DFT results

r2SCAN+rVV10 gives La3GaN in Imma a ρλ product along the least favorable axis of 22.7 ×10⁻¹⁶ Ω m².

DFT (r2SCAN) predicts that Sc5Bi2Sb2 in Cmce has a ρλ product along the least favorable axis of 63.6 ×10⁻¹⁶ Ω m² and a spin polarization of the current of 45 %.